intermetallic Sr2Ca3Pt2 in C2/m, #12 | DFT (r2SCAN) | worst-axis ρ0λ 49.9 ×10⁻¹⁶ Ω m²
intermetallic ScMg4Pd15 in P4/mmm, #123 | DFT (r2SCAN) | worst-axis ρ0λ 12.5 ×10⁻¹⁶ Ω m²
intermetallic Ti5Mn4Al in P4/mmm, #123 | DFT (r2SCAN) | worst-axis ρ0λ 40.5 ×10⁻¹⁶ Ω m² | spin polarization P of the electric current -16 %
La2PdAg3Sn4 in P-4m2 | DFT (r2SCAN) | worst-axis ρ0λ 29.2 ×10⁻¹⁶ Ω m²
intermetallic BaAu4Sn in C2/m, #12 | DFT (r2SCAN) | worst-axis ρ0λ 27.5 ×10⁻¹⁶ Ω m²
cobalt platinum germanide CoPtGe2 in P2_1/m, #11 | DFT (r2SCAN) | worst-axis ρ0λ 59.4 ×10⁻¹⁶ Ω m²
intermetallic Sc6CuSn2 in P-62m, #189 | DFT (r2SCAN) | worst-axis ρ0λ 70.4 ×10⁻¹⁶ Ω m² | spin polarization P of the electric current 21 %
hafnium silicide Hf5Si3 in I4/mcm, #140 | DFT (r2SCAN) | worst-axis ρ0λ 21.4 ×10⁻¹⁶ Ω m²
intermetallic HfTiMo14 in Cmmm, #65 | DFT (r2SCAN) | worst-axis ρ0λ 10.9 ×10⁻¹⁶ Ω m²
manganese cobalt boride MnCo3B4 in Pm, #6 | DFT (r2SCAN) | worst-axis ρ0λ 23.3 ×10⁻¹⁶ Ω m² | spin polarization P of the electric current -43 %
thorium iridium germanide ThIr2Ge2 in P4/nmm, #129 | DFT (r2SCAN) | worst-axis ρ0λ 46.7 ×10⁻¹⁶ Ω m²
intermetallic TiNiGa in P-62m, #189 | DFT (r2SCAN) | worst-axis ρ0λ 227 ×10⁻¹⁶ Ω m²
lanthanum platinum aluminum silicide La2Pt3AlSi4 in P-4m2, #115 | DFT (r2SCAN) | worst-axis ρ0λ 50.9 ×10⁻¹⁶ Ω m²
intermetallic CeNi2Al5 in Immm, #71 | DFT (r2SCAN) | worst-axis ρ0λ 24.4 ×10⁻¹⁶ Ω m²
silver nickel telluride AgNiTe4 in P2/m, #10 | r2SCAN+rVV10 | worst-axis ρ0λ 24.0 ×10⁻¹⁶ Ω m²
lanthanum tin phosphide La5Sn2P2 in Cmce, #64 | r2SCAN+rVV10 | worst-axis ρ0λ 46.5 ×10⁻¹⁶ Ω m²
intermetallic Sc5Mg2Ni2Cu in P4/mbm, #127 | DFT (r2SCAN) | worst-axis ρ0λ 27.1 ×10⁻¹⁶ Ω m²
SrRu2BP in I4mm, #107 | DFT (r2SCAN) | worst-axis ρ0λ 81.5 ×10⁻¹⁶ Ω m²
La2RuPdC in P4/mmm | DFT (r2SCAN) | worst-axis ρ0λ 22.9 ×10⁻¹⁶ Ω m²
Ge2Te2S in Cmc2_1, #36 | r2SCAN+rVV10 | worst-axis ρ0λ 66.4 ×10⁻¹⁶ Ω m²
TbRhGe in Pnma | DFT (r2SCAN) | worst-axis ρ0λ 26.8 ×10⁻¹⁶ Ω m²
lanthanum indium silicide La12InSi5 in Immm, #71 | DFT (r2SCAN) | worst-axis ρ0λ 58.4 ×10⁻¹⁶ Ω m² | spin polarization P of the electric current -16 %
intermetallic TiPd4 in I4/m, #87 | DFT (r2SCAN) | worst-axis ρ0λ 16.1 ×10⁻¹⁶ Ω m²
intermetallic SrAu11Zn in C2/m, #12 | DFT (r2SCAN) | worst-axis ρ0λ 18.6 ×10⁻¹⁶ Ω m²
yttrium gold antimonide YAuSb2 in P4/nmm, #129 | DFT (r2SCAN) | worst-axis ρ0λ 38.8 ×10⁻¹⁶ Ω m²
Ti3GaCN in P-3m1, #164 | DFT (r2SCAN) | worst-axis ρ0λ 65.8 ×10⁻¹⁶ Ω m²
Ca3Au2Zn9 in Immm | DFT (r2SCAN) | worst-axis ρ0λ 20.0 ×10⁻¹⁶ Ω m²
intermetallic IrCu2Zn6 in P-3m1, #164 | DFT (r2SCAN) | worst-axis ρ0λ 12.0 ×10⁻¹⁶ Ω m²
HfBe5 in P6/mmm | DFT (r2SCAN) | worst-axis ρ0λ 20.9 ×10⁻¹⁶ Ω m²
yttrium platinum phosphide Y2Pt4P3 in I-4m2, #119 | DFT (r2SCAN) | worst-axis ρ0λ 192 ×10⁻¹⁶ Ω m²
intermetallic HfMnNi6 in P4/mmm, #123 | DFT (r2SCAN) | worst-axis ρ0λ 29.2 ×10⁻¹⁶ Ω m² | spin polarization P of the electric current 33 %
CaMgIrGe2 in I-4m2 | DFT (r2SCAN) | worst-axis ρ0λ 23.1 ×10⁻¹⁶ Ω m²